The initial uptake of MoCl5 after the inhibitor acetylacetone (enol) (100 Pa; a layer with a one-molecule gap in each cell wherever it stays) on uncovered Mo(110) compared with OH/NH-terminated β-Si₃N₄(0001) (6.0 and 6.0 per nm² respectively) (precursor pressure at the surface 10 Pa) was studied in transition-state theory on r2SCAN+rVV10 (no better than guessing on published processes) (remark: this method missed its lab check on sticking probabilities; first steps on ideal surfaces, not a film's selectivity; the slab has a lower form; this approach missed its lab check on selectivity; uptake on Mo(110) may be too high; uptake on hydroxylated Si3N4 may be too high), where its decimal log of the ratio of uptake rates on Mo(110) and on OH-terminated Si₃N₄ at 400 °C equals 4.8 and its decimal log of the ratio of uptake rates on Mo(110) and on OH-terminated Si₃N₄ at 550 °C equals 4.7.